| formula | symmetry | theory | ΔE_mix vs. C2/m SnSi3O8 and C2/m SnHf3O8 [meV atom⁻¹] | hole eff. mass (directional harmonic avg.) [m₀] |
|---|---|---|---|---|
| SnHfSi2O8 | P-1 | PBE | 46.07 | 1.768 |